DD-PBE0 on HSE06 geometries predicts that interstitial Si (Si<sub>i</sub>) in β-N<sub>4</sub>Si<sub>3</sub> (charge +3, spin 1/2, about Cs symmetry, nucleus: N with 3 Si at 1.76 to 1.80 Å, 2.29 Å from the atom with the most spin) (remark: the sign means little, as η is near 1) has a ¹⁴N quadrupole coupling constant e²qQ/h of 0.64 MHz.